First-principles data

When monoclinic PdRuNi2Ge2Si2 (Pm, #6) (1:1 superlattice) is calculated with GGA-PBE, the density ρ is 7.811 g/cm³, the mean nearest-neighbour distance is 2.374 Å, the cell length a is 5.650 Å, the b is 3.172 Å, the unit-cell parameter c is 6.244 Å and the lattice angle β of the conventional cell is 90.30 deg.
When a sheet of TiSeTe is calculated with PBE+D3(BJ), the cell length a is 3.578 Å, the mean nearest-neighbour distance is 2.611 Å and the thickness excluding van der Waals radii is 3.318 Å.
We ran DFT-LDA on an ultrathin sheet of cadmium dichloride (CdCl2) (bilayer, 180° twist, Cl on top of Cd) and found that its E_vac − E_VBM is 8.0 eV.
When AlGaAs2 (P3m1) (1 + 1 superlattice) is calculated with GFN1-xTB (tight binding), the volume is 23 A^3/atom.
When an ultrathin sheet of InGaSe2 (180°-twisted bilayer, Se-on-Se stacking) is calculated with r²SCAN+D3(BJ) (remark: doubtful), the E_vac − E_VBM is 5.7 eV.
When monoclinic PtPdSe4 (P2/m, #10) is calculated with PET-MAD-S 1.6 (machine-learned potential) (remark: doubtful: it relaxed to a cell whose proportions differ from the given one's by over 8%), the formation energy from the elements is -0.4 eV/atom.
We ran DFT-LDA on orthorhombic Ti4Si2PbGe (Pmmm, #47) (2:2 superlattice) (remark: doubtful: the cells may differ in a second way, such as a distortion that only some of them made, so their differences needn't come from the stated change) and found that its volume is 16 A^3/atom.
We ran HSE06+D3(BJ) on a sheet of BiSbSe3 (two layers, parallel, Se over Sb) (remark: doubtful) and found that its electron affinity is 4.8 eV.
We ran LAK on Ge2STe (Cm) and found that its calculated energy gap is 0.6 eV.
We ran DFT-LDA on tetragonal KLiTe (P4/nmm, #129) (remark: doubtful) and found that its hole effective mass (harmonic mean over directions) is 0.591 m0.
We ran r²SCAN on CsSnCl2Br perovskite (P4/mmm, #123) and found that its density ρ is 3.677 g/cm³, its mean nearest-neighbour distance is 3.044 Å, its cell length a is 5.569 Å, its unit-cell parameter c is 5.860 Å and its avg. distance from Cl to its 2 NNs is 2.785 Å.
We ran PET-MAD-S 1.6 (machine-learned potential) on trigonal Pb2SSe (P3m1, #156) and found that its bulk modulus B0 is 28 GPa.
When rhombohedral LaLu2AlO6 (R3, #146) is calculated with GGA-PBEsol, the electron effective mass is 0.49 m0.
When tetragonal CoNiAg2Cu4 (P4/nmm, #129) (2:2 superlattice) is calculated with GGA-PBEsol, the density ρ is 9.786 g/cm³, the mean nearest-neighbour distance is 2.579 Å, the cell length a is 3.749 Å, the unit-cell parameter c is 14.19 Å, the avg. distance from Ni to its 12 NNs is 2.602 Å and the avg. distance from Co to its 12 NNs is 2.606 Å.
We ran GGA-PBEsol on fluorite ceric oxide and found that its cell length a is 5.405 Å, its density ρ is 7.241 g/cm³, its mean nearest-neighbour distance is 2.340 Å and its avg. distance from Ce to its 8 NNs is 2.340 Å. Experiment gives it a = 5.411 Å (cerianite) and a density of 7.1 g/cm³.
We ran MACE-MPA-0 (machine-learned potential) on orthorhombic PdFePtNi (Pmmm, #47) and found that its volume is 14 A^3/atom.
When trigonal Lu2Au2SnGe (P3m1, #156) (1:1 superlattice) is calculated with PET-OMAD-S (machine-learned potential), the bulk modulus B0 is 91 GPa.
When hexagonal HfTiZr2N4 (P-6m2, #187) (1:1 superlattice) is calculated with GGA-PBE, the volume is 11 A^3/atom.
When diamond cubic elemental silicon (Fd-3m, #227) is calculated with Tersoff (force field), the bulk modulus B0 is 98 GPa. Measurements on it find a bulk modulus of 98 GPa (diamond).
When NaLiAs2Se4 (Cm) (2 + 2 superlattice) is calculated with MS2 (remark: doubtful), the hole effective mass (harmonic mean over directions) is 0.637 m0.
When NaLiTeSe (P3m1) (2 + 2 superlattice) is calculated with HSE03, the calculated energy gap is 0.6 eV.
We ran r²SCAN on monoclinic HfZrTi2N2 (P2_1, #4) (2:2 superlattice) and found that its mean density of states in a window of roughly ±0.4 eV centred on EF is 0.465 states/eV per atom.
We ran PET-MAD-S 1.6 (machine-learned potential) on W2TiRuIr4 (Pmm2) (1 + 1 superlattice) and found that its bulk modulus B0 is 258 GPa.
We ran GGA-PBE on monoclinic platinum diarsenide (PtAs2) (C2/c, #15) (remark: doubtful) and found that its hole effective mass (harmonic mean over directions) is 1.008 m0.
We ran revTPSS on TaMoW6 (R-3m) (1 + 1 superlattice) (remark: doubtful: it includes the strain energy of another functional's geometry) and found that its formation energy from the elements is -0.1 eV/atom.
We ran HSE06@PBE on an ultrathin sheet of molybdenum(IV) telluride (MoTe2) (bilayer, 0° twist, Te at the hollow site) (remark: doubtful) and found that its electron affinity is 3.5 eV.
We ran GGA-PBE on tetragonal CuIr (P4/mmm, #123) (3:3 superlattice) and found that its volume is 13 A^3/atom.
We ran GGA-PBE on AlBNAs (P3m1) and found that its electron effective mass is 0.26 m0.
When tetragonal MnCuCdAl (P4mm, #99) is calculated with r²SCAN (remark: doubtful: it includes the strain energy of another functional's geometry), the formation energy from the elements is -0.1 eV/atom.
When a sheet of Bi2Te3 is calculated with RPBE+D3, the calculated lowest direct band-gap energy E_dir is 1.334 eV.
When a sheet of MoSeTe (two layers, parallel, Se over Te) is calculated with HSE (remark: doubtful), the electron affinity is 3.3 eV.
When a sheet of LaLuGeI2 (two layers, turned 180°, I over Ge) is calculated with PBEsol+D3(BJ) (remark: doubtful: the smearing may have much effect on the result), the E_vac − E_VBM is 4.4 eV.